Within ωB97M-V/SMD//B3LYP-D4, the third transition state in the aqueous cleavage of the B-O bond of B(OH)2-OSi(OH)3 (a cluster model of borosilicate glass) by acid hydrolysis with H3O⁺ (6 further explicit waters, etchant at 1 mol/L, associative path; at this point: B-O breaks and H transfer) is found to have a B–O(leaving group) Wiberg bond index of 0.49, a net atomic charge of the boron centre from intrinsic atomic orbitals of 0.90 e and an IAO-derived partial atomic charge on the O being displaced of -0.78 e.
Within ωB97M-V/SMD//B3LYP-D4, the second transition state in the aqueous cleavage of the B-O bond of BF2-OSi(OH)3 (a cluster model of borosilicate glass) by HF2⁻ with NH4⁺ (3 further explicit waters, etchant at 1 mol/L, its parts already together, associative path; at this point: H transfer) is found to have a B–O(leaving group) Wiberg bond index of 0.58, a net atomic charge of the boron centre from intrinsic atomic orbitals of 1.10 e and an IAO-derived partial atomic charge on the O being displaced of -0.73 e.
the third transition state in the aqueous cleavage of the B-O bond of BF2-OSi(OH)3 (a cluster model of borosilicate glass) by H2F3⁻ (3 further explicit waters, etchant at 1 mol/L, associative path; at this point: B-F forms and B-O breaks) was studied in ωB97M-V/SMD//B3LYP-D4, where its B–O(leaving group) Wiberg bond index equals 0.06, its net atomic charge of the boron centre from intrinsic atomic orbitals equals 1.14 e and its IAO-derived partial atomic charge on the O being displaced equals -0.92 e.